Simulation summary

## alpha-Al2O3, N–N defect pair (NO–NO), charge -1, spin 1/2, about C1 symmetry, nucleus: Al with 5 O at 1.87 to 1.98 Å and 1 N at 1.88 Å, 1.88 Å from the atom with the most spin
HSE results
remark: the isotropic part lacks core polarization
principal ²⁷Al hyperfine coupling of smallest magnitude: -14.7 MHz
aluminum-27 A-tensor principal value ranked second by magnitude: -18.9 MHz
largest-magnitude principal component of A(²⁷Al): -19.5 MHz